First-principles data

When an atomically thin sheet of SnPtSe₄ (space group P2/m) (2-layer-thick film) is calculated with PBE+D3(BJ), the cleavage energy E_cl is 0.50 J m⁻².